Calculated properties

(010) monoclinic AgCd2AlS4 surface in Cm, No. 8 | r2SCAN | E_surf: 0.36 J/m^2
rhombohedral Ge2TeSe in R3m, No. 160 | r²SCAN+rVV10 | D_calc: 5.84 g/cm³ | formation energy with respect to competing phases: 53 meV/atom | cohesive energy of the solid: 3.43 eV/atom
monoclinic Na2Mg2O3 in P2_1/c, No. 14, temperature: 300 | Boltzmann equation in r²SCAN | average lattice thermal conductivity at 300 K (r2SCAN): 2.54 W m-1 K-1 | minimum over directions of the lattice thermal conductivity κl at 300 K from r2SCAN Boltzmann transport: 1.98 W m-1 K-1 | ratio of maximum to minimum directional lattice thermal conductivity at 300 K from the Boltzmann transport equation with the r2SCAN functional: 1.77 | average phonon linewidth-to-frequency ratio at 300 K from the Boltzmann transport equation with r2SCAN: 6.09 % | fractional contribution of intermode tunnelling to κph at T = 300 K from the phonon Boltzmann equation in r2SCAN: 29.42 %
mu-Nb6Co7 in R-3m, No. 166 | r²SCAN+rVV10 | second-highest principal plasma energy divided by the highest: 1 | solar-weighted absorptance of a planar surface: 33 % | visible light transmittance of a film 10 nm thick: 14 % | Q_LSP (−ε′/ε″) at 633 nm: 0.13 | optical reflectance for 633 nm light: 63 % | reflectivity difference ΔR between polarisations at λ = 633 nm: 1 points
tetragonal zinc indium selenide in I-4, No. 82 | r2SCAN | total magnetic moment per atom: 0.00 μ_B/atom
orthorhombic ZrIr in Cmcm, No. 63 | r2SCAN | compression modulus: 200 GPa
tetragonal Ba5Sb3O in I4/mcm, No. 140 | r²SCAN+rVV10 | calculated band gap: 0.39 eV
cubic Rb6MgCl8 in Fm-3m, No. 225 | r2SCAN | lattice thermal conductivity along the a axis at 300 K from the Boltzmann transport equation with r2SCAN: 0.90 W m-1 K-1 | BTE-calculated b-direction phonon thermal conductivity κph at 300 K in r2SCAN: 0.90 W m-1 K-1 | c-axis phonon thermal conductivity κph at T = 300 K (Boltzmann transport equation, r²SCAN meta-GGA): 0.90 W m-1 K-1 | cutoff MFP giving half of the total lattice thermal conductivity at 300 K by the BTE with the r2SCAN meta-GGA: 14.1 nm | isotopically pure average lattice thermal conductivity at 300 K (r2SCAN, BTE): 0.90 W m-1 K-1 | fractional four-phonon contribution to the inverse lifetime of heat-carrying phonons at 300 K from Boltzmann transport theory at the r2SCAN level: 14.3 %
trigonal TaMo3Ga2C2 in P3m1, No. 156 | r2SCAN | G-modulus: 101.4 GPa | E: 261 GPa
tetragonal Ba6Ga2O8(O2) in I4/m, No. 87 | r2SCAN | G-modulus: 25 GPa | E: 67 GPa
orthorhombic CsNdNb2O7 in Pmc2_1, No. 26 | r2SCAN | high-frequency dielectric constant ε∞ (r2SCAN): 4.19
tetragonal Ta5Mo in P4/mmm, No. 123 | r2SCAN | absolute ratio of negative- to positive-Grüneisen mode contributions to thermal expansion at 300 K, calculated with r²SCAN: 0.00 % | orientationally averaged coefficient of linear thermal expansion αL at 300 K from fully quasiharmonic r²SCAN calculations: 6.6 ×10⁻⁶ K⁻¹ | product of the modulus of elasticity E and the squared mean coefficient of linear thermal expansion at 300 K from r²SCAN: 6.94 J/(m³ K²)